DFT results

At the rev-vdW-DF2 level, the band of the Si-H stretch of SiH3 bonded to Si (mixed with the symmetric Si-H stretch of SiH2 bonded to Ge and Si; 3 modes per cell) at the reacting site after the step Si2H6(g) → Si2H5* + H* (at neighbouring atoms of two dimers in one row (bare Si and bare Ge)) on (2×1) reconstruction of clean Si(001) (2.4 nm² cell) (remark: the product may have lower forms) shows a harmonic wavenumber (intensity-weighted mean) of 2141 cm-1. At the r2SCAN+rVV10 level, the band of the Si-O stretch of O bonded to Hf and Si (mixed with the Hf-O stretch of O bonded to Hf and Si; one mode per cell) at the reacting site before the step Hf-O-H* + SiCl4 → Hf-O-SiCl3* + HCl (earlier: HfCl4 binds at O-H and loses Cl as HCl, then H2O replaces the grafted group's Cl with OH, releasing HCl (three times)) on α-cristobalite SiO2(101) with 4.9 single silanols per nm² (1.6 nm² cell) (remark: such values missed their lab check in r2SCAN+rVV10) shows a harmonic wavenumber of 1051 cm-1 and a harmonic wavenumber with D in place of H of 1046 cm-1.